Calculated properties

[r2SCAN+rVV10//rev-vdW-DF2] reaction Ti(N(CH3)2)2(NH2)(Cp)* → Ti(N(CH3)2)2(Cp)* + NH2* on N/Ti-terminated TiN(100) (remark: this method puts whole depositions too far uphill): ΔE_rxn (species adsorbed separately) = 0.04 eV
[transition-state theory on HSE06-D3(BJ)//r2SCAN+rVV10] amorphous TiO2 with 4.1 OH per nm², reaction O-H* + Ru(tmm)(CO)3 → O-Ru(CO)3(tmm·H)* (Ru(tmm)(CO)3 = tricarbonyl(trimethylenemethane)ruthenium) at a full inhibitor layer of pyridine (bound by pyridine + H* → C5H6N*; 1.4 per nm²), 1.46 nm² cell, gas at 10 Pa (remark: not checked against measurements; a higher saddle may lie on the way; an unconfirmed saddle; one patch of a glass that a learned potential made; the reference layer relaxed to a lower form; with estimated vibrations): Arrhenius activation energy of the reaction from the adsorbed state at 250 °C = 1.11 eV, log10 of the first-order rate constant for reaction of the adsorbed species, in s⁻¹, at 250 °C = 2.6, log10 k_r (reverse reaction, k_r in s⁻¹) at 250 °C = 7.1, log₁₀ of the forward reaction rate per surface site (s⁻¹) at 250 °C, back reaction ignored = -3.7
[r2SCAN] Cl substituting for Si at the coincidence interface of tetragonal MoSi2(110) with Ti(0001), substituting on the most open Si site, one solute atom per 0.71 nm², matched at 4:9 surface cells, rotated by 0.1°, Ti strained by 2.8% and 2.5% (remark: not checked against measurements; an idealized interface, with no sites tried inside the Ti; a lower structure may exist; a lower, rearranged form isn't counted): energy change on moving the solute from a substitutional site in bulk MoSi2 to the segregation site = -1.83 eV
[HSE06-D3(BJ)//r2SCAN+rVV10] H-capped silicon (100)-(2×1) surface, one H on each atom of the dimers, reaction Si-H* + Ru(EtCp)(dmpd) → Si-Ru(EtCp)* + Hdmpd (Ru(EtCp)(dmpd) = (2,4-dimethylpentadienyl)(ethylcyclopentadienyl)ruthenium), 1.18 nm² of surface per supercell (remark: not checked against measurements): energy of the adsorbed products relative to the separated reactants = -0.78 eV, E(separated products) − E(separated reactants) = 0.95 eV, E_des of the gaseous product = 1.73 eV
[PBEsol] clean Ru(0001), band of the rock of CH3 bonded to C (mixed with the twist of CH2 bonded to C and S; the higher in wavenumber of 2 such; one mode per cell) at the reacting site after the step EtSH → SEt* + H* (EtSH dissociates at a bond to H), computational cell 1.0 nm² in area (remark: such values missed their lab check in r2SCAN+rVV10; the product may have lower forms): ν̃_harm = 1190 1/cm
[r2SCAN+rVV10] densified amorphous SiO2, one HCl molecule, at one cell's lowest site, centred 3.01 Å from the nearest atom of the undisturbed glass, closest contact H to O 2.04 Å, at rest (remark: the glass is a bond-switching model; for the intact gas, which may also react with the glass): molecular Bader charge = 0.01 e, length of the intramolecular bond (r_intra) = 1.290 Å, max. glass-atom displacement = 0.11 Å, distortion energy of the glass matrix = 0.05 eV
[r2SCAN] glassy InGaZnO4, O atom (bonded to 2 Ga and 1 Zn; to 2 Ga and 2 Zn without the defect; 2.22 Å from the defect) at an O vacancy (charge +2; the missing O was bonded to 1 In, 1 Ga and 1 Zn; nearest metals Ga at 2.1 Å, Zn at 2.1 Å, In at 2.5 Å, Ga at 3.0 Å and Zn at 3.4 Å) (remark: not checked against measurements; a learned potential made the glass; without the cell's charged background, about 0.2 eV higher per unit of positive charge; with the core hole its sign may differ): O 1s binding energy shift in the initial-state approximation, relative to the O mean in the pristine film = 0.39 eV, change in the atom's initial-state O 1s binding energy on introducing the defect = 0.67 eV
[ωB97M-V//ωB97X-D3(BJ)] gaseous ZnEt2(NHMe2), name: (dimethylamine)diethylzinc (remark: the ion is at best metastable): Zn(4s) character of the attached electron's orbital after anion fragmentation = 28 %, C(2p) character of the attached electron's orbital after anion fragmentation = 13 %, C(2s) character of the attached electron's orbital after anion fragmentation = 7 %, excess-electron MO character beyond the occupied free-atom AO shells in the dissociated anion = 48 %, rms radius of the added electron's orbital after fragmentation of the anion = 2.9 Å